* O-site N dopant in amorphous InGaZnO (In/Ga/Zn = 3/1/2), host O site with Zn/In/Zn/In neighbours originally at 1.93/2.17/2.22/2.26 Å: HSE06 (relaxed in HSE06) (remark: a learned potential made the glass; not checked against measurements, and a related check on crystals missed; one site in one model; includes a lasting rearrangement of the glass) transition level below conduction band (+1/0) 0.43 eV, transition level above valence band (+1/-1) 1.65 eV, transition level above valence band (+1/0) 1.65 eV
* ferroelectric LiNbO3 [R3c], Zn interstitial defect: HSE06 (remark: a lower state may be missing; the host's gap is unsure; the guest may have taken a host atom's site; this method missed its lab check) transition level below conduction band (+2/+1) 0.57 eV
* (O2)_i in amorphous In–Ga–Zn–O (In:Ga:Zn = 3:1:1), void-adjacent site where it sits as triplet O2 in charge state 0, neither O bonded to a metal: DD-PBE0 (remark: a learned potential made the glass; not checked against measurements, and a related check on crystals missed; one site in one model; includes a lasting rearrangement of the glass) transition level below conduction band (0/-2) 0.88 eV, transition level below conduction band (-1/-2) 1.04 eV